| compound | space group | case | functional | result | observed |
|---|---|---|---|---|---|
| BC8 Sn | - | - | PBEsol | bulk modulus 42 GPa | Sn (β, I41/amd): bulk modulus = 55.081 GPa (isothermal) |
| platinum silicide Pt$_4$Si$_7$ | Pnma | - | r2SCAN | magnetic moment 0.0 μB per atom | - |
| potassium barium antimonide K$_2$Ba$_3$Sb$_3$ | P6$_3$/mcm | - | r2SCAN+rVV10 | shear modulus 10 GPa; Young's modulus 26 GPa | - |
| AsCu$_3$Se$_3$W | Cmc2$_1$ | spin-unpolarized | r2SCAN | density 6.49 g/cm³; cohesive energy 4.06 eV/atom | - |